First-principles data

Calculations on Mg3Sn (P63/mmc) (at 300 K) with DFT-r2SCAN yield a phonon frequency below which 50% of the heat is carried of 62 cm-1 and a phonon frequency below which 90% of the heat is carried of 190 cm-1.
Calculations on holes in FeSi-type PtGa with r²SCAN + SOC (remark: The undoped crystal's own electrons and holes change the coefficient by 10 μV/K or more up to 10²¹ per cm³ at 300 K, up to 10²¹ at 600 K and up to 10²¹ at 900 K, and the second set's often at heavier doping and lower temperature too. Those values hang on the overlap, and on giving electrons and holes the same relaxation time. HSE06 gives these bands no gap) yield a S at carrier concentration 1e+18 cm⁻³ and T = 300 K of 17 μV/K, a S at carrier concentration 1e+19 cm⁻³ and T = 300 K of 17 μV/K, a S at carrier concentration 1e+20 cm⁻³ and T = 300 K of 17 μV/K and a S at carrier concentration 1e+21 cm⁻³ and T = 300 K of 16 μV/K.
Calculations on ordered SnTe$_{0.2}$Se$_{0.8}$ (C2/m, no. 12) with r²SCAN + SOC (remark: The undoped crystal's own electrons and holes change the coefficient by 10 μV/K or more up to 10¹⁸ per cm³ at 300 K, up to 10¹⁹ at 600 K and up to 10²⁰ at 900 K, and the second set's often at heavier doping and lower temperature too. Those values, of which some even have their sign reversed, hang on the gap, and on giving electrons and holes the same relaxation time. r2SCAN usually makes a gap too narrow. HSE06 gives these bands a gap of 0.14 eV) yield a lowest principal conductivity over scattering time at 300 K without doping of 0.32 ×10¹⁸ per Ω m s, a lowest principal conductivity over scattering time at 600 K without doping of 3.6 ×10¹⁸ per Ω m s and a lowest principal conductivity over scattering time at 900 K without doping of 10 ×10¹⁸ per Ω m s.
Calculations on C10H14CdN4O4 (P-1) with r²SCAN+rVV10 yield an average on-site force constant of Cd of 133 N/m, an average on-site force constant of C of 833 N/m, an average on-site force constant of O of 401 N/m, an average on-site force constant of N of 750 N/m and an average on-site force constant of H of 227 N/m.
Calculations on Au2 Ba1 Sn2 (P4/nmm, no. 129) with DFT-r2SCAN (remark: has imaginary modes) yield a most negative phonon frequency of -16 cm-1 and a high-frequency edge of the phonon DOS of 151 cm-1.
With DFT-r2SCAN, we obtain for KF (potassium fluoride) (Pm$\bar{3}$m, no. 221) a heat capacity per unit mass at constant volume and 298 K of 0.811 kJ/(kg K).
With DFT-r2SCAN, we obtain for Mn3 S6 Ti1 (R3, no. 146) (at 600 K) a cubic anharmonic force as a percentage of the harmonic force at classical thermal displacements of 30, a four-phonon scattering as a percentage of all scattering of heat-carrying phonons of 10 and an off-diagonal contribution to lattice thermal conductivity in percent of 29.
With HSE06 + SOC, we obtain for holes in CoSc7Cl12 (R-3) a maximum power factor divided by relaxation time at 300 K of 15 ×10¹⁰ W/(m K² s), a maximum power factor divided by relaxation time at 600 K of 16 ×10¹⁰ W/(m K² s) and a maximum power factor divided by relaxation time at 900 K of 16 ×10¹⁰ W/(m K² s).